Simulation summary

| Crystal | Space group | Theory | Resistivity–mean free path product along the worst axis [×10⁻¹⁶ Ω m²] |
|---|---|---|---|
| Pd$_4$Ga$_3$ | R$\bar{3}$ | r²SCAN | 20.8 |
| Hf2TiZn5 | I4/mmm | r²SCAN | 40.8 |